We ran r2SCAN+rVV10 on Na(100)/HfRu(110) and found that its work of separation is 1.31 J/m², its shortest distance across is 2.94 Å and its contact potential is -1.78 eV.

We ran r2SCAN+rVV10 on GaAs(111)A/Bi2Se3(0001), coincidence cell 2 and found that its work of separation is 0.435 J/m², its shortest distance across is 2.79 Å and its interface dipole is -0.0798 eV.